- Ga₂Al₂AsSb₃ [No. 160]: PET-OMat-S (machine-learned potential) formation energy -0.18 eV/atom
- V₆AlGe [No. 38]: r2SCAN+rVV10 (remark: doubtful: it includes the strain energy of another functional's geometry) formation energy -0.27 eV/atom
- Sn₅Si₇ [No. 156]: DFT-LDA formation energy 0.17 eV/atom
- fergusonite lanthanum orthoniobate: MACE-MPA-0 (machine-learned potential) formation energy -3.28 eV/atom
- SrLaIr [P3m1]: vdW-DF-C09 formation energy -0.29 eV/atom
- Ba5Bi2O2 [P4/mmm]: DFT-LDA formation energy -1.86 eV/atom
- VRh [No. 65]: SevenNet-l3i5 (machine-learned potential) formation energy -0.39 eV/atom
- TaIr₂ [No. 63]: optPBE-vdW formation energy -0.51 eV/atom